DFT results

lithium zinc orthogermanate (Li2ZnGeO4) (No. 7) / TASK / calculated smallest vertical gap minus fundamental gap at the TASK level 0.00 eV
Ca3BN3 (No. 123) / TASK / calculated smallest vertical gap minus fundamental gap at the TASK level 0.04 eV
In2Ca3O6 (No. 26) / TASK / calculated smallest vertical gap minus fundamental gap at the TASK level 0.00 eV
sodium zinc orthosilicate (Na2ZnSiO4) (No. 7) / TASK / calculated smallest vertical gap minus fundamental gap at the TASK level 0.18 eV
Ba2CaWO6 (I4/m) / TASK / calculated smallest vertical gap minus fundamental gap at the TASK level 0.02 eV
AuRb4O4 (No. 87) / TASK / calculated smallest vertical gap minus fundamental gap at the TASK level 0.02 eV
zircon-type scandium orthovanadate / TASK / calculated smallest vertical gap minus fundamental gap at the TASK level 0.00 eV
CrLa2O6 (No. 15) / TASK / calculated smallest vertical gap minus fundamental gap at the TASK level 0.00 eV
Zn3YP3 (No. 194) / TASK / calculated smallest vertical gap minus fundamental gap at the TASK level 1.12 eV
AlGaSe3 (No. 9) / TASK / calculated smallest vertical gap minus fundamental gap at the TASK level 0.17 eV
scheelite-type rubidium perrhenate / TASK / calculated smallest vertical gap minus fundamental gap at the TASK level 0.00 eV
Ag3YTe3 (No. 148) / TASK / calculated smallest vertical gap minus fundamental gap at the TASK level 0.00 eV
hexagonal delafossite copper scandium oxide / TASK / calculated smallest vertical gap minus fundamental gap at the TASK level 0.01 eV
TiSrSi2O7 (No. 63) / TASK / calculated smallest vertical gap minus fundamental gap at the TASK level 0.05 eV
zinc-blende ZnS (No. 216) / TASK / calculated smallest vertical gap minus fundamental gap at the TASK level 0.00 eV
Sn3In4O12 (No. 2) / TASK / calculated smallest vertical gap minus fundamental gap at the TASK level 0.04 eV